{"compound": "Bi2Hg2Pt3", "space_group": "R-3m", "method": "r2SCAN+rVV10", "elastic shear modulus [GPa]": 26, "Young's modulus (Y) [GPa]": 73}
{"compound": "Ni2Cu14Te15", "space_group": "Pm", "method": "r2SCAN", "elastic shear modulus [GPa]": 7, "Young's modulus (Y) [GPa]": 18}
{"compound": "ZnK4As2", "space_group": "R-3m", "method": "HSE06+D3", "calculated minimum direct band gap [eV]": 1.60, "calculated band gap with SOC [eV]": 1.51, "theoretical density [g cm⁻³]": 2.58, "formation energy ΔEcp relative to the most competing phases [meV/atom]": 10}
{"compound": "Ti11Zr2Hf2Cs8GeO35Te", "space_group": "P1", "method": "r2SCAN", "formation energy [eV atom⁻¹]": -3.03}